First-principles data

| Crystal | Symmetry | System | Method | Remark | Result |
|---|---|---|---|---|---|
| trigonal Zn2SrBaO2Se2 | P3m1 | oxygen vacancy defect, position 1c, fractional coordinates 2/3, 1/3, 0.45, growth conditions minimizing the defect's E_f | r2SCAN with HSE06 band edges | further charges may be stable | charge-state +2 formation energy (E_F at the VB maximum) -1.71 eV; charge-state +1 formation energy (E_F at the VB maximum) -0.29 eV; charge-state 0 formation energy (E_F at the VB maximum) 1.47 eV |
| monoclinic Ba2GeAs2 | P21/c | oxygen dopant on an arsenic site, Wyckoff site 4e at 0.24, 0.6, 0.66, growth conditions giving the lowest defect formation energy | r2SCAN+rVV10 with HSE06 band edges | - | defect formation energy at mid-gap 1.37 eV |
| Bi8Se9 | R-3m | Se migration by the interstitial mechanism, path: the easiest | r2SCAN+rVV10 on a learned potential's paths | - | migration barrier E_m 0.47 eV |
| (100) monoclinic CdCu2SiSe2S2 surface | C2 | half a layer of Cu termination above SeS | r²SCAN | - | surface energy 0.3 J m⁻² |